compound  space group  theory  result
CuRbSe (11-22) surface  P-6m2  r2SCAN+rVV10  surface energy per unit area 0.42 J/m2
BeCaGe  P-6m2  GGA-PBEsol  bulk elastic modulus 63 GPa